Calculated properties

Formula; Space group; Method; Result
RaPtCm2O5; P4/mbm; r²SCAN shifted to the HSE06 gap; "onset of direct absorption at 1 per μm 4.06 eV; calculated onset above band gap 0.05 eV; onset of direct absorption at 10 per μm 4.14 eV; direct absorption at 589 nm 0.00 per μm; efficiency of an ideal solar cell 0.5 μm thick by direct absorption 0.0 %"
MgSb2Se4; C2/m; r²SCAN+rVV10; "electron mass (along c) 0.13 m_e; electron mass (along b) 0.16 m_e; electron mass (normal to the bc plane) 0.42 m_e"
InBa2Li4Sb3; P-4m2; r²SCAN+rVV10; "site moments (Ba) 0.03 μB; site moments (In) 0.13 μB"
VBeRbSe3; Cmcm; r²SCAN; formation energy -1.10 eV/atom
CuNi2Fe; I4/mmm; r²SCAN; magnetic moment 1.06 μB/atom
LaNbRuGe2; I-4m2; r²SCAN; "electrons per atom (filled shells, Ru 4d) 7.3; band centre from the Fermi level (filled shells, Ru 4d) -2.48 eV; electrons per atom (filled shells, Ge 4s) 1.3; band centre from the Fermi level (filled shells, Ge 4s) -9.31 eV; electrons per atom (filled shells, Ge 4p) 2.8; band centre from the Fermi level (filled shells, Ge 4p) -3.29 eV"
RhFe2Li3O6; C2/m; r²SCAN+U; formation energy -1.80 eV/atom
NiYCaO4; I4mm; r²SCAN+U; calculated whole band gap of the insulating spin 2.51 eV
Tl5CoCl8; I-4m2; r²SCAN+U+rVV10; electron effective mass 24.00 m_e
Mn2FeIr9; P4/mmm; r²SCAN; "elastic constant (C11) 441 GPa; elastic constant (C12) 218 GPa; elastic constant (C13) 216 GPa; elastic constant (C33) 443 GPa; elastic constant (C44) 209 GPa; elastic constant (C66) 221 GPa"
C8H16N2O8S2; P-1; r²SCAN+rVV10; distance to the next valence band 0.09 eV
Al3RbP6O20; C2221; r²SCAN; "electron density of states mass 0.52 m_e; effective density of conduction states at 300 K 9.4e+18 per cm³; distance to the next conduction band 0.95 eV; hole mass 8.1 m_e; hole density of states mass 11 m_e; effective density of valence states at 300 K 8.9e+20 per cm³"